First-principles data

crystal  space group  case  method  remark  result
cubic elemental silver (Ag)  Fm-3m  Ag-site Os at the (111) ISF  PBEsol on r2SCAN geometries  not checked against measurements; this method finds another magnetic state  segregation energy at the site closest to the fault plane (negative = bound) 0.081 eV; ΔE<sub>seg</sub> (most favorable site near the fault, negative = segregation favored) -0.001 eV
substitutional Ni atom in the top layer of Mo(100)  -  -  RPBE on rescaled rev-vdW-DF2 geometries  the same calculation in rev-vdW-DF2 missed its lab check on pure metals; reference state: run without spin, though it may be magnetic  solute segregation energy (zero at the corresponding site 4.6 Å deep, negative where this site is more stable) -1.64 eV